Computed values

With hybrid DFT (HSE06), we obtain for a vacancy of Si in Si2N2O in Cmc21 (charge -1, spin 1/2, about C1 symmetry, nucleus: N with 2 Si at 1.71 Å, with the most spin) (remark: this charge is never the stable one) a ¹⁴N isotropic hyperfine coupling constant of 26.9 MHz, a ¹⁴N dipolar HFCC A$_{dip}$ (A∥ = A$_{iso}$ + 2A_dip) of 39.2 MHz, a C$_{Q}$(¹⁴N) of 5.43 MHz, an EFG asymmetry parameter η of 0.45, a N↑ − N↓ in the atom's Voronoi cell of 0.854 electrons and a site-projected net spin of s character (PAW sphere) of 0.020 electrons.
Calculations on bis(2,4-dimethylpentadienyl)ruthenium adsorbed on a full inhibitor layer of bis(dimethylamino)dimethylsilane (bound by SiMe2(NMe2)2 + H* → SiC4H12N* + C2H7N; 2.1 per nm²) on amorphous SiO2 with 4.1 OH per nm² (1.45 nm² cell, gas at 10 Pa) with transition-state theory on r2SCAN+rVV10 (remark: not checked against measurements; one patch of a glass that a learned potential made; the slab has a lower form; with estimated vibrations) yield a log10 of the fractional coverage of physisorbed or chemisorbed intact molecules in equilibrium with the gas at 250 °C, not counting reactions of -7.5.
Calculations on Si substitutional at the In site of freestanding single-layer InSe with hybrid DFT (HSE06) (remark: depends on the cell's size; a lower bound, as the guest's own compounds aren't counted; not checked against measurements) yield a neutral defect formation energy (In-rich, Si from diamond-structure Si) of 1.84 eV and a neutral defect formation energy (Se-rich, Si from diamond-structure Si) of 0.55 eV.
Calculations on gaseous SiCl4(OH2) with PBE0-D3(BJ) yield an electric dipole moment of 1.46 D, a HOMO level of -9.06 eV, a calculated ε$_{LUMO}$ − ε$_{HOMO}$ of 8.15 eV, a ZPVE of 78.3 kJ mol⁻¹, a S⦵(298 K) of 444 J/(mol K) and a strongest infrared absorption peak, harmonic wavenumber of 611 cm^-1.
With DFT (r2SCAN), we obtain for an O atom (bonded to 1 In and 2 Zn; 3.50 Å from the defect) at an O vacancy holding one H (charge -1; as H on metal; the missing O was bonded to 1 Ga and 3 Zn; nearest metals Zn at 2.0 Å, Ga at 2.2 Å, Zn at 2.5 Å, Zn at 2.5 Å and Zn at 2.7 Å) in a-InGaZnO$_{4}$ at a low density of 5.53 g/cm³ (remark: such values missed their lab check; a learned potential made the glass; it may ionize in a larger cell; metals trap two of the electrons, and in HSE06 such forms are almost never as stable as charge +1; the sign means little, as η is near 1) a nuclear quadrupole coupling constant C_Q of ¹⁷O of 4.64 MHz and an EFG asymmetry parameter η of 0.90.
Calculations on the reaction Ru(tmm)(CO)* → Ru(tmm)* + CO* on Ru(10-11) (tmm: trimethylenemethane) with rev-vdW-DF2 (remark: this method missed its lab check) yield a forward barrier E$_{a}$,fwd, referenced to the adsorbed reactant of 0.20 eV.
With ωB97M-V//PBE0-D3(BJ), we obtain for the gas-phase reaction BH3(OH2) → BH3 + H2O (remark: this method missed its lab check) a BDE at 298 K of 51.5 kJ mol⁻¹, a ΔG$_{rxn}$ at 298 K and 1 bar of 15 kJ mol⁻¹, a ΔG$_{rxn}$ at 500 K and 1 bar of -11 kJ mol⁻¹ and a ΔG$_{rxn}$ at 700 K and 1 bar of -35 kJ mol⁻¹.
Calculations on $\mathrm{v_{Hf}}$ in monoclinic HfO$_{2}$ in P2$_{1}$/c, No. 14 (charge +1, spin 1/2, about C1 symmetry, nucleus: O with 3 Hf at 2.04 to 2.10 Å, 2.82 Å from the atom with the most spin) with r2SCAN on HSE06 geometries (remark: a lower, rearranged state exists; the state is in doubt) yield a N↑ − N↓ in the atom's Voronoi cell of 0.017 electrons.
Calculations on a Ga atom (neighbours O at 1.83, 1.86, 1.98 and 2.01 Å; nearest metal Ga at 2.77 Å; 1.79 Å from the defect) at an O vacancy (charge +1; the missing O was bonded to 1 In and 2 Ga; nearest metals Ga at 1.8 Å, Ga at 1.8 Å, In at 2.5 Å, Ga at 3.0 Å and Zn at 3.2 Å) in amorphous In-Ga-Zn-O (In:Ga:Zn = 1:3:2) with HSE06 on r2SCAN geometries (remark: not checked against measurements; a learned potential made the glass; this method's Ga and In couplings were 30 to 70% too small in two measured radicals; the isotropic part lacks core polarization; this form is never the stable one in HSE06) yield a ⁶⁹Ga isotropic HFC constant of 675 MHz, a smallest-magnitude ⁶⁹Ga A-tensor principal value of 625 MHz, a principal ⁶⁹Ga HFCC (middle in magnitude) of 628 MHz and a ⁶⁹Ga hyperfine principal value (largest in magnitude) of 772 MHz.
Calculations on gaseous CH3OCH2C(O)CH3 with ωB97M-V//ωB97X-D3(BJ) (remark: not checked against measurements) yield an adiabatic ionisation potential (AIP) of 8.95 eV.
With r2SCAN molecular dynamics, we obtain for one impact of a neutral 25 eV Ar atom on Si(100)-(2×1):Br with one Br per dimer Si atom (incident along the normal, aimed at a point 0.1 Å from the highest atom, which is Br, on a line that passes 0.10 Å from Br 2.1 Å above the top and 0.70 Å from Si at the top, slab at 0 K, depths below the host's highest atom, negative above it) (remark: one trajectory, not a mean) an E$_{kin}$ of the projectile at 48.8 fs of 4.62 eV.
With ωB97M-V//ωB97X-D3(BJ), we obtain for gaseous BH2(tBu) (name: (tert-butyl)borane) a carbon 2p content of the orbital vacated by vertical electron removal of 54 %, a hydrogen 1s content of the orbital vacated by vertical electron removal of 23 %, a boron 2p content of the orbital vacated by vertical electron removal of 19 % and a hole-orbital RMS radius (vertical ionisation) of 1.8 Å.
With HSE06 (partly with r2SCAN force constants) + T-matrix and Boltzmann transport, we obtain for Cl on C's site in 3C-SiC in F-43m (charge +1, no free-carrier scattering, 1e20 defects/cm³) (remark: the same calculation in r2SCAN missed its lab check on dopants that give free carriers; the defect's scattering is probably a little low; may not be converged in the phonon mesh; from a small supercell, whose images affect the defect strongly) a lattice thermal conductivity at 300 K with defect scattering from force-constant changes only of 266 W/(m·K).
Calculations on Ca-substituted Pbca HfO$_{2}$ (antipolar orthorhombic), Ca/(all cations) = 3.12%, compensating O vacancy site fraction = 1.56% (in-plane cell vectors of the polar phase's (111) plane scaled by 0% biaxial strain, own orientation of lowest energy, one special quasi-random Hf$_{31}$CaO$_{63}$ cell) with DFT-PBEsol (remark: not checked against measurements) yield a smallest pseudocubic lattice constant of 5.007 Å, a middle pseudocubic lattice parameter of 5.066 Å and a long-axis lattice parameter of the pseudocubic cell of 5.231 Å.
With LC-ωPBE-D3(BJ)/SMD//B3LYP-D4, we obtain for the cleavage of the Si–N bond in the silicon nitride model cluster Si(NH$_{2}$)$_{3}$-N(SiH$_{3}$)$_{2}$ by aqueous OH⁻ in the presence of N(CH$_{3}$)$_{4}$⁺ (associative reaction path, 1 M etchant as a preformed complex, 3 added explicit waters) (remark: this method missed its lab check) a ΔG of the reactant complex vs. separated reactants (25 °C) of 20.8 kJ mol⁻¹, a Gibbs free energy of the first transition state (Si-O bond formation) relative to the separated reactants at 25 °C of 55.5 kJ mol⁻¹, a ΔG(INT) vs. separated reactants (adduct, 25 °C) of 35.7 kJ mol⁻¹, a Gibbs energy of the Si–N cleavage/H-transfer transition state TS2 at 25 °C relative to the reactants at infinite separation of 64.5 kJ mol⁻¹ and a relative free energy of the product complex (PC) at 25 °C, with the sum of the isolated reactants set to zero of -21.2 kJ mol⁻¹.
With DFT (r2SCAN), we obtain for an In atom (with a share of the trapped electrons; neighbours O at 2.11, 2.21, 2.27 and 2.27 Å; nearest metal Ga at 2.58 Å; 4.55 Å from the defect) at interstitial H (charge -1; as a hydroxyl; nearest metals Zn at 2.4 Å, Ga at 2.5 Å, In at 2.5 Å, In at 3.0 Å and Ga at 3.2 Å) in amorphous In-Ga-Zn-O (In:Ga:Zn = 2:2:1) (remark: a learned potential made the glass; it may ionize in a larger cell; metals trap two of the electrons, and in HSE06 such forms are almost never as stable as charge +1) an additional s electron count in the atom's sphere compared with its defect-free value of 0.16.